Within B3LYP-D4/C-PCM with no outer waters, aqueous [Cr(C2H5O7P2)(H2O)4] (octahedral, quartet, ligand bound by 2 phosphoryl O, protonated at alcohol O and phosphoryl O; ligand, in any protonation state: 1-hydroxyethane-1,1-diphosphonate) is found to have a shortest Cr–phosphoryl O bond distance of 1.910 Å, a longest chromium–phosphoryl O bond length of 1.940 Å, a shortest chromium–water bond length of 2.010 Å and a d_max(Cr–OH2) of 2.056 Å.